According to r2SCAN+SOC, an YLaCa2(110) slab [No. 99] (10.5 Å slab) has a work function of 2.8 eV. According to rev-vdW-DF2, a sheet of SbVS4 [No. 10] (1L nanosheet) has a work function of 5.9 eV. According to hybrid DFT (HSE06), an Al5Fe(001) slab [No. 51] (20.8 Å slab) has a work function of 4.4 eV. At the DFT (r2SCAN) level, a Ga2Hf(100) slab [No. 65] (5.9 Å slab) shows a work function of 4.1 eV. At the AM05 level, an Ag3PdLa4(110) slab [No. 123] (5.3 Å slab) shows a work function of 1.9 eV. At the hybrid DFT (HSE06) level, a (110) film of IrMo (~10 Å thick ({100} of the parent cubic lattice)) shows a work function of 4.6 eV. At the DFT (PBEsol) level, a (10-10) film of TaCrGe (about 12 Å thick (on the ordered crystal's own axes), with Nb for the outermost Ta) shows a work function of 4.4 eV. At the DFT (r2SCAN) level, the (110) surface of Sr3Cu2In4 [C2/m] (4.3 Å film) shows a work function of 2.8 eV. According to DFT (r2SCAN), a (110) film of CoRh (thickness ≈ 9 Å, indexed as {100} in the underlying cubic cell, Al substituted for the outermost Co) (remark: doubtful) has a work function of 5.0 eV. According to HISS, an Al5PdCo4(110) slab [No. 123] (4.0 Å slab) has a work function of 4.5 eV. According to rVV10, a sheet of TiHfSSe3 [No. 6] (2L) has a work function of 5.5 eV. According to DFT (r2SCAN), a (11-20) film of Pd2PtTe6 (thickness ≈ 10 Å, indexed as {10-10} in the underlying hexagonal cell) has a work function of 4.9 eV. According to HSEsol, a NbZr4N4(100) slab [No. 87] (3.5 Å slab) has a work function of 2.7 eV. At the DFT (r2SCAN) level, a MoTiC(11-20) slab [No. 160] (7.5 Å slab) shows a work function of 3.3 eV. According to r2SCAN+SOC, a ZrHfN(11-20) slab [No. 156] (14.5 Å slab) has a work function of 3.1 eV. At the DFT (PBEsol) level, an In4PdIrBa2(110) slab [No. 38] (9.8 Å slab) shows a work function of 3.3 eV.